Calculated properties

HSE06 hybrid DFT gives a rhombohedral LaNa3Cl6(11-20) slab (R-3, No. 148) (14.0-Å-thick slab) an average nearest-neighbour interatomic distance of 2.731 angstrom, a film thickness (nucleus to nucleus) of 12.92 angstrom and a smallest interatomic separation of 2.631 angstrom. HSEsol+SOC gives a tetragonal Al3Rh2Nb(110) slab (P4/mmm, No. 123) (8.3-Å-thick slab) a calculated VBM–CBM gap of 0.00 eV. Experimentally, undoped In2Li2SiS6 (Cc) has a band gap of 3.61 eV. Hartree-Fock gives an In_Li× center (site 2 of 2) in monoclinic In2Li2SiS6 (Cc, No. 9) (44 atoms per supercell) a calculated largest spacing between adjacent energy levels near the Fermi level of 6.886 eV and a calculated energy separation between the highest filled and lowest empty states of 6.886 eV. DFT (PBEsol) predicts that CrIr2Ru3 (Amm2) has a heat of formation of -0.10 eV/atom. DFT (PBEsol) gives an Ag_Co center in C15 Co2Nb (Fd-3m, No. 227) (1 in every 16 substituted) a substitution energy E_sub of 1.94 eV. HSE06 hybrid DFT gives a monoclinic Sn2Ni3CuSb(010) slab (Cm, No. 8) (4.0-Å-thick slab) a near-Fermi-level density of states (DOS, window half-width ≈ 0.2 eV) of 0.539 states/eV per atom. DFT-LDA gives a cubic CuNiMg2(110) slab (Fm-3m, No. 225) (8.7-Å-thick slab) an electron work function of 3.55 eV. rVV10 gives a La_Ta center (site 1 of 2) in 6R-TaSe2 (R3m, No. 160) (1 in every 8 substituted) (remark: doubtful: the cells may differ in a second way, such as a distortion that only some of them made, so their differences needn't come from the stated change) a near-Fermi-level density of states (DOS, window half-width ≈ 0.4 eV) of 0.513 states/eV per atom.